Calculated properties

Task: estimate the r²SCAN+rVV10 result for S-substitutional Co in freestanding ML 2H-MoS2.
Answer: preferred charge state when the Fermi level lies at the middle of the band gap 0.00 e

Task: estimate the rev-vdW-DF2 result for Y_N defect in a freestanding h-BN monolayer.
Answer: preferred charge state when the Fermi level lies at the middle of the band gap 0.00 e

Task: estimate the dielectric-dependent range-separated hybrid r²SCAN result for N adatom on free-standing monolayer 2H-MoTe2.
Answer: preferred charge state when the Fermi level lies at the middle of the band gap 0.00 e, q_max (stable charge states) 1 e and lowest accessible stable charge state q -1 e

Q: What does r²SCAN+rVV10 give for W-site Fe paired with a neighbouring S vacancy in free-standing ML 2H-WS2?
A: The preferred charge state when the Fermi level lies at the middle of the band gap is 0.00 e.

Q: What does HSE06 hybrid DFT give for Se on S's site in free-standing monolayer WSSe (Janus 2H)?
A: The preferred charge state when the Fermi level lies at the middle of the band gap is 0.00 e and the exclusively stable charge state is 0.00 e.

Task: estimate the r²SCAN+rVV10 result for Se-substitutional Ti in freestanding ML 2H-WSe2.
Answer: preferred charge state when the Fermi level lies at the middle of the band gap 0.00 e

Q: What does HSE06 hybrid DFT give for Sn-site Mg in free-standing 1T-SnSe2 single layer (remark: a further charge may be stable)?
A: The preferred charge state when the Fermi level lies at the middle of the band gap is 0.00 e, the q_max (stable charge states) is 2 e and the lowest accessible stable charge state q is -2 e.

Task: estimate the rev-vdW-DF2 result for Mo-substitutional Ru in freestanding ML 2H-MoSe2.
Answer: preferred charge state when the Fermi level lies at the middle of the band gap 0.00 e

Task: estimate the r²SCAN+rVV10 result for F adatom on free-standing phosphorene.
Answer: preferred charge state when the Fermi level lies at the middle of the band gap 0.00 e

Q: What does HSE06 hybrid DFT give for Y substituting for Pd in freestanding pentagonal-structured monolayer PdSe2?
A: The preferred charge state when the Fermi level lies at the middle of the band gap is 0.00 e, the q_max (stable charge states) is 1 e and the lowest accessible stable charge state q is -1 e.

Q: What does HSE06 hybrid DFT give for Ti atom adsorbed on the surface of a freestanding 1T-PtS2 monolayer?
A: The preferred charge state when the Fermi level lies at the middle of the band gap is 0.00 e, the q_max (stable charge states) is 2 e and the lowest accessible stable charge state q is -1 e.

Q: What does dielectric-dependent range-separated hybrid r²SCAN give for O_Se point defect in suspended monolayer InSe?
A: The preferred charge state when the Fermi level lies at the middle of the band gap is 0.00 e and the exclusively stable charge state is 0.00 e.

Q: What does r²SCAN+rVV10 give for OH on S's site in free-standing monolayer GaS?
A: The preferred charge state when the Fermi level lies at the middle of the band gap is 1 e.

Task: estimate the r²SCAN+rVV10 result for Mg on Ga's site in free-standing monolayer GaSe.
Answer: preferred charge state when the Fermi level lies at the middle of the band gap -1 e

Task: estimate the dielectric-dependent range-separated hybrid r²SCAN result for K atom adsorbed on the surface of a freestanding 1T-HfS2 monolayer.
Answer: preferred charge state when the Fermi level lies at the middle of the band gap 1 e, q_max (stable charge states) 1 e and lowest accessible stable charge state q 0.00 e

Task: estimate the HSE06 hybrid DFT result for a vacancy of S beside a vacancy of S in the same plane in free-standing monolayer MoSSe (Janus 2H) (remark: a charge is only barely stable).
Answer: preferred charge state when the Fermi level lies at the middle of the band gap 0.00 e, q_max (stable charge states) 1 e and lowest accessible stable charge state q -1 e